Simulation summary

Task: estimate the DFT (PBEsol) result for Hf2Ti2In (space group Pmmm) ((001)-plane biaxial strain: +2%).
Answer: density of electronic states g(E) within roughly 0.2 eV on either side of the Fermi level 1.040 states/eV per atom and mean in-plane stress σ_∥ (positive = tensile) 3.094 GPa

Q: What does DFT (PBEsol) give for PtPdGeSi (space group Pm) (-1% uniaxial strain along [001])?
A: The density of electronic states g(E) within roughly 0.2 eV on either side of the Fermi level is 0.247 states/eV per atom, the strain energy is 0.651 meV/atom and the uniaxial stress (tension positive) is -1.466 GPa.

Task: estimate the DFT-LDA result for V4C2SnGe (space group P-6m2) (remark: doubtful: the average over energy may be far from the value at the Fermi level itself, and can even change the other way).
Answer: density of electronic states g(E) within roughly 0.2 eV on either side of the Fermi level 0.699 states/eV per atom

Task: estimate the r2SCAN meta-GGA result for TaTi3C2Ge2 (space group Pmm2).
Answer: density of electronic states g(E) within roughly 0.2 eV on either side of the Fermi level 0.528 states/eV per atom